First-principles data

vdW-DF-cx gives Mo2Te3S (Cm) (remark: doubtful: it includes the strain energy of another functional's geometry) an E$_{mix}$ (ref. MoS$_{2}$ and MoTe$_{2}$, both R3m) of 20.61 meV per atom.
Hartree-Fock gives ordered MoTe$_{1.25}$S$_{0.75}$ (Cm) (remark: doubtful: it includes the strain energy of another functional's geometry) an E$_{mix}$ (ref. MoS$_{2}$ and MoTe$_{2}$, both R3m) of 24.83 meV per atom.